## NaC2O2 (space group C2/m)
DFT-PBEsol results
mean bond length between the Na site and its 6 nearest neighbours: 2.450 angstrom

## sodium thallium indium oxide Na3Tl2InO6 (space group C2/m)
DFT (r2SCAN) results
mean bond length between the Na site and its 6 nearest neighbours: 2.450 angstrom